Computed values

[r²SCAN] CeAgAu (space group P-6m2): states at Fermi level with spin-orbit coupling = 0.93 per eV per atom
[r2SCAN+rVV10] Ge2Sb2S5 (space group P-3m1): states at Fermi level with spin-orbit coupling = 0.11 per eV per atom
[r2SCAN+rVV10] SnPuOSe2 (space group P4/nmm, tetragonal): states at Fermi level with spin-orbit coupling = 0.61 per eV per atom
[r2SCAN+rVV10] VRhTe4 (space group Cm, monoclinic): states at Fermi level with spin-orbit coupling = 0.47 per eV per atom
[r²SCAN] W4O10(PO4) (space group P212121): states at Fermi level with spin-orbit coupling = 0.10 per eV per atom, cohesive energy with spin-orbit coupling = 6.20 eV/atom
[r2SCAN+rVV10] Ta2S (space group P4/nmm, tetragonal): states at Fermi level with spin-orbit coupling = 0.48 per eV per atom, cohesive energy with spin-orbit coupling = 6.99 eV/atom
[r2SCAN+rVV10] In3Bi3S8 (space group R-3m, rhombohedral): states at Fermi level with spin-orbit coupling = 0.32 per eV per atom
[r2SCAN+rVV10] AuSr2 (space group C2/m, monoclinic): states at Fermi level with spin-orbit coupling = 0.76 per eV per atom
[r²SCAN] Sc3Pd12Sn (space group P4/mmm): states at Fermi level with spin-orbit coupling = 0.53 per eV per atom
[r2SCAN+rVV10] NiNbTe5 (space group Cmcm, orthorhombic): states at Fermi level with spin-orbit coupling = 0.29 per eV per atom
[r2SCAN+rVV10] PtFeTe4 (space group P2/m, monoclinic): states at Fermi level with spin-orbit coupling = 0.40 per eV per atom
[r²SCAN] Cr6UP4 (space group P-6m2, hexagonal): states at Fermi level with spin-orbit coupling = 0.46 per eV per atom